Nb4C3 (C2/m, No. 12); r2SCAN meta-GGA; magnetic moment per atom 0.00 μ_B/atom
C2Cl4F2 (Pnma, No. 62); HSE06 hybrid DFT; theoretical smallest direct band-gap energy Eg,dir 6.56 eV
La2ZnO4 (Cmce, No. 64); HSE06 hybrid DFT; magnetic moment per atom 0.00 μ_B/atom
Mg4Zr3 (I4/mmm, No. 139); r2SCAN meta-GGA; formation energy -0.01 eV per atom
AgAsSe (Pnma, No. 62); Meep, on r2SCAN+rVV10; wire-grid extinction ratio (ER) at λ = 248 nm 22.6 dB; wire grid polarizer transmission (248 nm) 44 %
Sr5Cu2O8 (I4/mmm, No. 139); phonons at Γ and the response to a field (r2SCAN+U); static dielectric constant εs (AMSET input) 13.9; effective polar optical phonon energy 44 meV
Ti2P (P-62m, No. 189), (11-21) slab; r2SCAN meta-GGA; surface energy 1.87 J m-2
La3HgO (Imma, No. 74); r2SCAN+rVV10; magnetic moment per atom 0.00 μ_B/atom
Ca2Pd3Al (R-3m, No. 166), (01-15) slab; r2SCAN meta-GGA; surface energy 1.13 J m-2
La5CoGa2 (Pbam, No. 55); r2SCAN+rVV10; magnetic moment per atom 0.00 μ_B/atom
BaSrZnP2 (Cmc21, No. 36); HSE06 hybrid DFT; theoretical bandgap 1.28 eV
InAl2N3 (Cmc21, No. 36); Boltzmann equation in r2SCAN; ratio of coherence conductivity κc to total lattice thermal conductivity κL at 300 K (BTE with the r2SCAN functional) 0.00 %; max-to-min anisotropy ratio of the phonon thermal conductivity at 300 K from r²SCAN BTE calculations 1.07; lattice thermal conductivity along the least conductive direction at 300 K (r2SCAN) 61.2 W m⁻¹ K⁻¹; mean relative phonon linewidth at 300 K (BTE, r2SCAN) 0.40 %; direction-averaged lattice contribution to the thermal conductivity at 300 K from Boltzmann transport theory at the r2SCAN level 63.80 W m⁻¹ K⁻¹
L12 Zr3In; r2SCAN+rVV10; bulk modulus K 102 GPa
NdCo2AsN (Cmcm, No. 63); r2SCAN+DMFT at 600 K with no U on the anions and a fixed double counting (remark: 4f levels left out); daylight transmittance of a 10 nm film of the metal from dynamical mean-field theory 35 %; paramagnetic gap from the DMFT optics calculation 0.0 eV; ∫σ_DMFT(ω)dω/∫σ_band(ω)dω for ħω below 0.5 eV 89 %; DMFT absorption coefficient at 5000 nm 26.1 per μm; DMFT reflectance at 5000 nm 84 %; solar absorptance αs of a planar surface (DMFT) 45.1 %
RaZnOS (Cmcm, No. 63); HSE06 hybrid DFT; theoretical smallest direct band-gap energy Eg,dir 3.27 eV; theoretical E_gap with SO coupling 3.24 eV; density 6.80 g/cm3; energy above the lowest-energy combination of other phases 3 meV/atom
PdAuO2 (C2/m, No. 12); r2SCAN meta-GGA; density 10.04 g/cm3; energy above the lowest-energy combination of other phases 41 meV/atom; crystal binding energy relative to isolated atoms 3.64 eV per atom; density of states at the Fermi level 0.10 per eV per atom